Simulation summary

[optB88-vdW//rev-vdW-DF2] CH3O* on Al/Cu-terminated θ-CuAl2(101) (remark: the same calculation in rev-vdW-DF2 missed its lab check): formation energy (against CH4(g), H2O(g) and H2(g)) = -0.34 eV
[DFT-HSE06] Si-site vacancy close to the interface of a HfO2/SiO2 bilayer on Si(110), d = 4.4 Å into Si, interface 1, upper Si (110)/SiO2, 4 Si neighbours bonded to the site, EF = VBM(Si), referenced to Si (remark: one site in one model; not checked against measurements): formation energy (charge +2) = 3.90 eV, formation energy (charge -1) = 4.51 eV
[rev-vdW-DF2] adsorbed SiH3SiH2 on the mixed Ru/Si-terminated (110) surface of CsCl-type RuSi with a precoverage of 14.4 Si atoms per nm², slab cell with a surface area of 0.97 nm² (remark: this method missed its lab check on clean surfaces; the surface itself rearranges): formation energy (against SiH4(g) and H2(g)) = -0.48 eV
[r2SCAN+rVV10//rev-vdW-DF2] OH adsorbed on Ir(111) precovered with 2.5 Me-amd per nm², 1.61 nm² cell, Me-amd: N,N'-dimethylacetamidinate (remark: the same calculation in rev-vdW-DF2 missed its lab check on clean surfaces): formation energy (against H2O(g) and H2(g)) = 0.11 eV
[RPBE//rev-vdW-DF2] CH3CHOH adsorbed on CH2CHCH2-precovered Rh(111) with 3.0 CH2CHCH2 per nm², slab cell with a surface area of 1.01 nm² (remark: the same calculation in rev-vdW-DF2 missed its lab check on clean surfaces): formation energy (against CH4(g), H2O(g) and H2(g)) = 3.19 eV, change in adsorption energy from the clean surface (positive if weaker) = 0.72 eV
[HSE06+D3(BJ)] W vacancy (V_W) close to the interface between amorphous HfO2 and the underlying monolayer WS2, 3.1 Å into the monolayer WS2 from interface 2, at a site bonded to 6 S, Fermi level at the VBM of monolayer WS2, against bcc W (remark: one site in one model; not converged with the cell's size; a hybrid's energy for a metal is a doubtful reference; not checked against measurements): formation energy (charge +2) = 6.30 eV, formation energy (charge -4) = 13.79 eV
[HISS] carbon on the hafnium site near the interface of a-HfO2 on a-InGaZn4O7, 1.2 Å into the amorphous HfO2 from interface 1, at a site bonded to 5 O, Fermi level at the VBM of amorphous InGaZn4O7, against graphite and hcp Hf (remark: one site in one model; includes a wider rearrangement of the stack; a hybrid's energy for a metal is a doubtful reference; not checked against measurements): formation energy (charge +2) = 2.93 eV, formation energy (charge +1) = 5.69 eV
[rev-vdW-DF2] C2H5 adsorbed on Ru(0001) precovered with 0.6 cymene per nm², 1.59 nm² cell, cymene: p-cymene (remark: this method missed its lab check on clean surfaces): formation energy (against CH4(g) and H2(g)) = 0.82 eV
[r2SCAN+rVV10//rev-vdW-DF2] CHNH2 on the Al-terminated (10-11) surface of Ni2Al3 (remark: the same calculation in rev-vdW-DF2 missed its lab check): formation energy (against CH4(g), NH3(g) and H2(g)) = 0.66 eV
[optB88-vdW//rev-vdW-DF2] Al(N(CH3)2) adsorbed on Al/Rh-terminated RhAl(110) precovered with 4.0 Cl per nm², slab cell with a surface area of 1.01 nm² (remark: the same calculation in rev-vdW-DF2 missed its lab check on clean surfaces): formation energy (against Al(s), CH4(g), NH3(g) and H2(g)) = -0.24 eV, change in adsorption energy from the clean surface (positive if weaker) = -0.04 eV
[rev-vdW-DF2] Mo(PF3)3* on tetragonal MoSi2(110) (Mo/Si termination) (remark: this method missed its lab check; a ligand is bound by another atom than usual): formation energy (against Mo(s), HF(g), PH3(g) and H2(g)) = -7.48 eV
[r2SCAN+rVV10] interstitial H atom close to the interface of amorphous Al2O3 with single-layer WSe2, 0.4 Å into the monolayer WSe2 from interface 2, bonded to 1 O at charge +1, bonded to 1 Al at charge -1, Fermi level at the VBM of monolayer WSe2, against H2 molecules (remark: one site in one model; a charge may be bound only by the small cell; not checked against measurements): formation energy (charge 0) = 1.86 eV
[HISS] interstitial Cl in amorphous In-Ga-Zn oxide (In:Ga:Zn = 4:1:1), at a site where it rests at charge -1 as a chloride ion, with Cl bonded to Zn at 2.33 Å, Zn at 2.52 Å, In at 2.64 Å, Fermi level at the conduction band minimum, against ½Cl2 (remark: a learned potential made the glass; not checked against measurements; one site in one model; includes a lasting rearrangement of the glass): formation energy (charge -1) = -1.92 eV
[HISS] nitrogen substituting for oxygen in amorphous gallium zinc oxide with Ga:Zn = 1:1, O site, d(O–Ga) = 1.85, 1.89 Å and d(O–Zn) = 1.97 Å in the pristine structure, EF = E_CBM, chemical potentials from ½N2 and ½O2 (remark: a learned potential made the glass; not checked against measurements, and a related check on crystals missed; one site in one model; includes a lasting rearrangement of the glass): formation energy (charge -1) = 2.89 eV
[HISS] interstitial In near the a-SiO2/a-InGaZnO4 interface (model 2), 3.7 Å into the amorphous SiO2 from interface 2, bonded to 4 O at charge +3, bonded to 1 O at charge +1, Fermi level at the VBM of amorphous InGaZnO4, against tetragonal In (remark: one site in one model; a hybrid's energy for a metal is a doubtful reference; not checked against measurements): formation energy (charge +1) = -3.51 eV
[DFT-r2SCAN] Ga_As defect near the interface between Al2O3 and As-terminated GaAs(001), 3.4 Å into the GaAs from interface 2, the lower As-terminated (001) face of GaAs against Al2O3, at a site bonded to 4 Ga, Fermi level at the VBM of GaAs, against α-Ga and grey As (remark: one site in one model; not converged with the cell's size; not checked against measurements): formation energy (charge 0) = 1.93 eV
[DFT-r2SCAN] an O vacancy near the interface of orthorhombic Hf0.5Zr0.5O2(100) on amorphous Al2O3, 0.1 Å into the amorphous Al2O3 from interface 2, at a site bonded to 2 Al + 1 Hf + 1 Zr, Fermi level at the VBM of orthorhombic Hf0.5Zr0.5O2, against O2 molecules (remark: one site in one model; a broken-symmetry spin state; not checked against measurements): formation energy (charge -2) = 14.67 eV
[rev-vdW-DF2] TaI on Si-precovered (15.7 nm⁻²), Si-terminated TaSi2(10-12), slab cell with a surface area of 1.53 nm² (remark: this method missed its lab check on clean surfaces; the surface itself rearranges; the layer rearranges into a lower form than its reference; the layer is metastable): formation energy (against Ta(s), HI(g) and H2(g)) = -2.14 eV, change in adsorption energy from the clean surface (positive if weaker) = -0.42 eV
[HISS] Al substituting for Si near the Si3N4/Al0.25Ga0.75N interfaces on both polar faces, 2.6 Å into the amorphous Si3N4 from interface 1, the metal face, (0001), of Al0.25Ga0.75N against Si3N4, at a site bonded to 4 N, Fermi level at the VBM of Al0.25Ga0.75N, against fcc Al and Si (remark: one site in one model; the defect moves or rebonds away from this site; not converged with the cell's size; a hybrid's energy for a metal is a doubtful reference; not checked against measurements): formation energy (charge +2) = -1.48 eV, formation energy (charge +1) = -0.15 eV
[rev-vdW-DF2] Hf(MeCp)2(NH) adsorbed on Hf/N-terminated HfN(100) (remark: this method missed its lab check; an adsorbate's ring lies on the surface, and has nearly left its metal): formation energy (against Hf(s), CH4(g), NH3(g) and H2(g)) = 8.14 eV
[rev-vdW-DF2] Al(CH3CH(CH2)CH3)2 adsorbed on Al/Cu-terminated η2-CuAl(001) (axes b < c < a) (remark: this method missed its lab check): formation energy (against Al(s), CH4(g) and H2(g)) = 4.03 eV
[RPBE//rev-vdW-DF2] cyclic CH2CH2CH2CH2CH adsorbed on Si-terminated Mo5Si3(110) (remark: the same calculation in rev-vdW-DF2 missed its lab check): formation energy (against CH4(g) and H2(g)) = 4.69 eV
[HISS] interstitial oxygen near the interface of amorphous Al2O3 on (-201) β-Ga2O3, 0.7 Å into the β-Ga2O3 from interface 1, bonded to 3 Ga at charge +1, bonded to 3 Ga at charge -2, Fermi level at the VBM of β-Ga2O3, against O2 molecules (remark: one site in one model; the defect moves or rebonds away from this site; not checked against measurements): formation energy (charge +1) = -0.13 eV, formation energy (charge 0) = 1.70 eV
[DFT-HSE06] O vacancy near the interface of SiO2 on Si0.75Ge0.25(001) strained to Si, interface 1, 5.6 Å into a-SiO2, site CN = 2 (Si), εF at VBM of Si0.75Ge0.25, μ set by the O2 molecule (remark: one site in one model; not checked against measurements): formation energy (charge 0) = 5.85 eV
[r2SCAN+rVV10//rev-vdW-DF2] NH2NH adsorbed on N(CH3)2-precovered Mo(110) with 4.5 N(CH3)2 per nm², slab cell with a surface area of 1.12 nm² (remark: the same calculation in rev-vdW-DF2 missed its lab check on clean surfaces; the layer rearranges into a higher form than its reference, and a lower one may exist): formation energy (against NH3(g) and H2(g)) = 0.73 eV, change in adsorption energy from the clean surface (positive if weaker) = 1.08 eV
[RPBE//rev-vdW-DF2] SiH3SiH2 adsorbed on Si-terminated IrSi(011) (axes b < a < c) with 7.6 Si per nm² adsorbed beforehand, slab cell with a surface area of 1.57 nm² (remark: the same calculation in rev-vdW-DF2 missed its lab check on clean surfaces): formation energy (against SiH4(g) and H2(g)) = -0.19 eV
[DFT-r2SCAN] O at an interstitial site in amorphous In-Ga-Zn oxide (In:Ga:Zn = 1:1:4 at. ratio), site stable as a peroxide at charge 0, O coordinated by Zn (2.00 Å) and In (2.20 Å), its partner O by Zn (1.97 Å) and Zn (1.99 Å), with EF at the CBM and the chemical potential taken from ½O2 (remark: a learned potential made the glass; not checked against measurements, and a related check on crystals missed; one site in one model; includes a lasting rearrangement of the glass): formation energy (charge -2) = -1.07 eV
[r2SCAN+rVV10//rev-vdW-DF2] CHCCH adsorbed on Al/Ru-terminated RuAl(110) (remark: the same calculation in rev-vdW-DF2 missed its lab check; the slab's lower magnetic state isn't used): formation energy (against CH4(g) and H2(g)) = 3.86 eV
[rev-vdW-DF2] adsorbed SiH3SiH2SiH2 on the Ni-terminated δ-phase Ni2Si(100) slab (lattice parameters b < a < c) with a preadsorbed PF3 coverage of 2.9 nm⁻², slab cell with a surface area of 1.05 nm² (remark: this method missed its lab check on clean surfaces; the layer rearranges into a higher form than its reference, and a lower one may exist; an adsorbate has partly split): formation energy (against SiH4(g) and H2(g)) = -2.88 eV, change in adsorption energy from the clean surface (positive if weaker) = 0.86 eV
[DFT-HSE06] zinc on the hafnium site near the interface of a-HfO2 on a-InGaZnO4, 5.5 Å deep into the amorphous HfO2 from interface 2, 7-fold coordinated by O, Fermi level at a-InGaZnO4 VBM, hcp Zn and hcp Hf as references (remark: one site in one model; a hybrid's energy for a metal is a doubtful reference; not checked against measurements): formation energy (charge 0) = 9.12 eV, formation energy (charge -1) = 11.36 eV, formation energy (charge -2) = 12.70 eV
[optB88-vdW//rev-vdW-DF2] CHCC(ads) on (Al,Co)-terminated CoAl(110) with O preadsorbed at 6.6 nm⁻², slab cell with a surface area of 0.91 nm² (remark: the same calculation in rev-vdW-DF2 missed its lab check on clean surfaces): formation energy (against CH4(g) and H2(g)) = 4.24 eV, change in adsorption energy from the clean surface (positive if weaker) = -0.19 eV
[DD-PBE0] interstitial O in amorphous In-Ga-Zn oxide (In:Ga:Zn = 2:1:2), at a site where it rests at charge 0 as a peroxide ion, with O bonded to Ga at 1.88 Å, In at 2.24 Å, and O bonded to In at 2.19 Å, In at 2.24 Å, Fermi level at the conduction band minimum, against ½O2 (remark: a learned potential made the glass; not checked against measurements, and a related check on crystals missed; a single hole may be bound too weakly; one site in one model; includes a lasting rearrangement of the glass; a lower form of another sort isn't counted): formation energy (charge -1) = 0.27 eV